Calculated properties

crystal, symmetry, functional, result
PbCO3 (lead carbonate), R3m, "at 0 K, r²SCAN+rVV10", maximum clamped Pockels coefficient r^S 6.70 pm/V; maximum clamped electro-optic figure of merit n³r 62.3 pm/V; maximum clamped electro-optic figure of merit n³r/ε (ε along the field) 3.10 pm/V
NaIrCdH6, F-43m, "at 0 K, r²SCAN", maximum clamped Pockels coefficient r^S 12.30 pm/V; maximum clamped electro-optic figure of merit n³r 121.4 pm/V; maximum ratio of clamped n³r to the dielectric constant in the field direction 6.18 pm/V
LiWO2N, Cc, "at 0 K, r²SCAN+rVV10", maximum clamped Pockels coefficient r^S 23.48 pm/V; maximum clamped electro-optic figure of merit n³r 315.9 pm/V; maximum clamped electro-optic figure of merit n³r/ε (ε along the field) 13.86 pm/V
Cs6Ca5In4Cl20, P1, "at 0 K, r²SCAN+rVV10", maximum clamped Pockels coefficient r^S 9.37 pm/V; maximum clamped electro-optic figure of merit n³r 44.5 pm/V; maximum clamped electro-optic figure of merit n³r/ε (ε along the field) 4.38 pm/V
AgCdAsO4, Fdd2, "at 0 K, r²SCAN", maximum clamped Pockels coefficient r^S 0.76 pm/V; maximum clamped electro-optic figure of merit n³r/ε (ε along the field) 0.53 pm/V; maximum clamped electro-optic figure of merit n³r 5.8 pm/V
BaZnO2, P3121, "at 0 K, r²SCAN", maximum clamped Pockels coefficient r^S 4.16 pm/V; maximum clamped electro-optic figure of merit n³r 31.5 pm/V; maximum ratio of clamped n³r to the dielectric constant in the field direction 2.39 pm/V
rhombohedral perovskite caesium germanium iodide, -, "at 0 K, r²SCAN+rVV10", maximum clamped Pockels coefficient r^S 65.04 pm/V; maximum clamped electro-optic figure of merit n³r 1157.9 pm/V; maximum ratio of clamped n³r to the dielectric constant in the field direction 66.08 pm/V
CsLiHgS2, I-4m2, "at 0 K, r²SCAN+rVV10", maximum clamped Pockels coefficient r^S 5.68 pm/V; maximum clamped electro-optic figure of merit n³r 62.3 pm/V; maximum clamped electro-optic figure of merit n³r/ε (ε along the field) 5.37 pm/V
NaCaYF6, P3, "at 0 K, r²SCAN", maximum clamped Pockels coefficient r^S 0.82 pm/V; maximum clamped electro-optic figure of merit n³r 2.8 pm/V; maximum ratio of clamped n³r to the dielectric constant in the field direction 0.38 pm/V
Ag2HgI4, I-4, "at 0 K, r²SCAN", maximum clamped Pockels coefficient r^S 14.36 pm/V; maximum clamped electro-optic figure of merit n³r 160.6 pm/V; maximum ratio of clamped n³r to the dielectric constant in the field direction 18.32 pm/V
cubic cesium perchlorate, F-43m, "at 0 K, r²SCAN", maximum clamped Pockels coefficient r^S 0.28 pm/V; maximum ratio of clamped n³r to the dielectric constant in the field direction 0.19 pm/V; maximum clamped electro-optic figure of merit n³r 0.9 pm/V
Na3AlF6, R3, "at 0 K, r²SCAN", maximum clamped Pockels coefficient r^S 2.22 pm/V; maximum clamped electro-optic figure of merit n³r 5.4 pm/V; maximum ratio of clamped n³r to the dielectric constant in the field direction 0.68 pm/V
K3WOHS4, Pmn2_1, "at 0 K, r²SCAN+rVV10", maximum clamped Pockels coefficient r^S 1.75 pm/V; maximum clamped electro-optic figure of merit n³r 11.5 pm/V; maximum ratio of clamped n³r to the dielectric constant in the field direction 1.98 pm/V
CsCN3H4, Pnma, "at 0 K, the Pockels tensor", maximum clamped Pockels coefficient r^S 0.00 pm/V; maximum ratio of clamped n³r to the dielectric constant in the field direction 0.00 pm/V; maximum clamped electro-optic figure of merit n³r 0.0 pm/V
GeS (germanium monosulfide), P2_13, "at 0 K, r²SCAN+rVV10", maximum clamped Pockels coefficient r^S 0.36 pm/V; maximum clamped electro-optic figure of merit n³r 10.5 pm/V; maximum ratio of clamped n³r to the dielectric constant in the field direction 0.67 pm/V
RbNbWO6, Cc, "at 0 K, r²SCAN", maximum clamped Pockels coefficient r^S 27.79 pm/V; maximum clamped electro-optic figure of merit n³r 264.2 pm/V; maximum ratio of clamped n³r to the dielectric constant in the field direction 5.32 pm/V